First-principles data

| Crystal | Symmetry | System | Functional | Energy of formation [eV per atom] | experiment |
|---|---|---|---|---|---|
| marcasite RuP2 | - | - | DFT (r2SCAN) | -0.7 | - |
| HgGeS | P21/m | - | r2SCAN+rVV10 | -0.1 | - |
| IrLa | P63/mmc | - | DFT (r2SCAN) | -0.8 | - |
| orthorhombic CaTiO3 | Pnma | - | r2SCAN+U | -3.5 | formation enthalpy -1658.5 kJ/mol (perovskite, 298 K) |
| CrTe7S8O32 | P1 | - | DFT (r2SCAN) | -1.1 | - |
| C15 CaAl2 | Fd-3m | - | DFT (r2SCAN) | -0.4 | formation enthalpy -100 kJ/mol |
| Pd3La7 | P63mc | - | DFT (r2SCAN) | -0.5 | - |
| scheelite-type SrMoO4 | I41/a | - | r2SCAN+U | -2.7 | formation enthalpy -370 kcal/mol, or -2.67 eV/atom (298 K) |
| Na6PdPb2 | R-3m | - | DFT (r2SCAN) | -0.2 | - |
| TaAgN2 | I-42d | - | DFT (r2SCAN) | -0.6 | - |
| gamma-GaSe | R3m | - | HSE06+D3 | -0.7 | GaSe (phase not stated): formation enthalpy -145 kJ/mol (single crystal, 298.15 K, combustion and synthesis calorimetry) |
| kyawthuite (BiSbO4) | - | no spin | DFT (r2SCAN) | -1.5 | - |